DFT results

When Al4IrBa (Pmma) is calculated with r²SCAN, the heat of formation is -0.60 eV/atom.
We ran HSE06 on Ti3C (Immm) (remark: doubtful: it includes the strain energy of another functional's geometry) and found that its heat of formation is -0.53 eV/atom.
We ran SevenNet-0 (machine-learned potential) on Cu2Ni2Ru (R-3m) and found that its heat of formation is 0.10 eV/atom.
When MgTaRh2 (P4/mmm) is calculated with r²SCAN (remark: doubtful: it includes the strain energy of another functional's geometry), the heat of formation is -0.58 eV/atom.
We ran LDA on Cu3Si (P63/mmc) (remark: doubtful: it includes the strain energy of another functional's geometry) and found that its heat of formation is -0.07 eV/atom. Measurements on Cu3Si (phase not stated) find a formation enthalpy of -13.6 kJ/mol.
When InCoSc2 (P4/mmm) is calculated with GGA-PBEsol, the heat of formation is -0.44 eV/atom.
We ran GGA-PBEsol on Mo5V4 (I4/mmm) and found that its heat of formation is -0.12 eV/atom.
When PdGeSe4 (P2/m) is calculated with rVV10, the heat of formation is -0.18 eV/atom.
When GaAgBaGe2 (I-4m2) is calculated with optB86b-vdW (remark: doubtful: it includes the strain energy of another functional's geometry), the heat of formation is -0.42 eV/atom.
We ran r²SCAN on CaIr2O6 (P-31m) and found that its heat of formation is -1.39 eV/atom.
When ZnLaGe2 (Cmcm) is calculated with MS-B86bl (remark: doubtful: it includes the strain energy of another functional's geometry), the heat of formation is -0.59 eV/atom.
When TiMo8 (C2/m) is calculated with r²SCAN, the heat of formation is -0.09 eV/atom.
We ran r²SCAN on MgBa2AsSb (Cmc21) and found that its heat of formation is -1.20 eV/atom.
We ran GGA-PBEsol on Ge3Si6C (R3m) and found that its heat of formation is 0.22 eV/atom.
When Ir5TiSc4 (P4/mmm) is calculated with r²SCAN, the heat of formation is -1.08 eV/atom.
When Ag2PdBa (R-3m) is calculated with PET-OMat-S (machine-learned potential), the heat of formation is -0.26 eV/atom.